{"formula": "HfO₂/nitrided SiO₂ bilayer on a (001)-oriented silicon substrate", "case": "O atom (bonded to 3 Hf at 2.03 to 2.06 Å; 4.8 Å into the amorphous HfO2 from the SiO2/HfO2 interface nearest the channel's lower face) in a stack", "xc": "HSE06 hybrid DFT", "remark": "one small model of the interface", "IAO partial charge on O in the ground state [e]": -0.73}
{"formula": "amorphous-Al₂O₃/bixbyite-In₂O₃(001) stack", "case": "O atom (bonded to 3 Al at 1.79 to 1.82 Å; 4.6 Å into the amorphous Al2O3 from the interface) in a stack", "xc": "HSE06 hybrid DFT", "remark": "one small model of the interface", "IAO partial charge on O in the ground state [e]": -0.91}
{"formula": "model 2 of an amorphous SiO₂ film on amorphous InGaZnO₄", "case": "O atom (bonded to 3 Si at 1.75 to 1.88 Å; 4.6 Å from the defect's centre; 4.8 Å into the amorphous SiO2 from the interface) at an O vacancy (charge +2; 4.4 Å into the amorphous SiO2 from the interface) in a stack", "xc": "HSE06 hybrid DFT", "remark": "one small model of the interface; not converged with the cell's size", "IAO partial charge on O in the ground state [e]": -0.84}
{"formula": "non-crystalline HfO₂ layer over a non-crystalline SiO₂ underlayer", "case": "O atom (bonded to 3 Hf at 2.00 to 2.08 Å; 2.4 Å from the defect's centre; 5.1 Å into the amorphous HfO2 from the interface) at an O vacancy (charge 0; 5.5 Å into the amorphous HfO2 from the interface) in a stack", "xc": "HSE06 hybrid DFT", "remark": "one small model of the interface", "IAO partial charge on O in the ground state [e]": -0.71}